Computed values

LiIn (space group Pm-3m), neutral Li-on-In antisite, 32-atom cell
functional: r2SCAN
average outward displacement of the defect's nearest neighbors: 0.004 angstrom
largest atomic shift in the host crystal: 0.042 angstrom